Simulation summary

crystal	space group	system	functional	remark	result
tantalum disulphide (TaS2)	-	2D sheet	BLYP	-	electron work function 4.87 eV
InSc2N3	No. 164	(0001)-plane biaxial strain: +0.8%	PBE	-	cell parameter a 3.273 Å; unit-cell parameter c 7.817 Å; mass density 5.651 g/cm³; mean NN distance 2.276 Å; d_min(Sc–first shell) 2.257 Å; longest Sc bond length in the first coordination shell 2.290 Å
Sn2S3Se	No. 6	(100)-plane biaxial strain: +1%	HSE06	-	computed smallest valence-to-conduction band gap at the same k-point 1.887 eV
Mg2CdZnO4	No. 160	at p = 4.5 GPa	PBE	-	computed energy gap 1.46 eV
Pb2Ge5Si5	No. 156	(0001)-plane biaxial strain: -1.6%	r²SCAN	-	cell parameter a 4.022 Å; unit-cell parameter c 20.29 Å; mass density 5.362 g/cm³; mean NN distance 2.428 Å; d_min(Si–first shell) 2.384 Å; longest Si bond length in the first coordination shell 2.570 Å
CsCl-type ruthenium monoaluminide	-	(001)-plane biaxial strain: +1.2%	PBE	without LO-TO splitting	highest phonon wavenumber at q = 0 (without LO–TO splitting) 304 cm^-1
RuCu2Al6	No. 139	-	r²SCAN	-	electronic DOS in a window of about ±0.2 eV centered on the Fermi energy 0.409 states/eV per atom
WMoO6	No. 31	(010)-plane biaxial strain: +1%	r2SCAN+rVV10	-	computed energy gap 1.81 eV
TaNbP2	No. 166	lattice parameters set to TaNbAs2 values	WC	doubtful	avg. Fermi velocity vF 5.043 10⁵ m/s
Al2NP	No. 166	ε_[1-100] = +1.5%, uniaxial	PET-OMat-S (machine-learned potential)	-	atomic volume 12.0 Å3/atom
Au4AgIn2Sn	No. 25	ε_[100] = -2.25%, uniaxial	LDA	-	electronic DOS in a window of about ±0.2 eV centered on the Fermi energy 0.319 states/eV per atom
iron diboride (FeB2)	No. 191	ε_[0001] = +2.4%, uniaxial	PBE	-	computed energy gap 0.00 eV